Calculated properties

Within r²SCAN+rVV10, the band of the bend of OH bonded to Si (2 modes per cell) at the reacting site before the step O-HfI3* + H2S → O-HfI2(SH)* + HI (earlier: HfI4 binds at O-H and loses I as HI) on α-cristobalite SiO2(101) with 4.9 single silanols per nm² (1.6 nm² cell) (remark: not checked against measurements) is found to have an infrared intensity per cell for polarization perpendicular to the surface of 120 km/mol.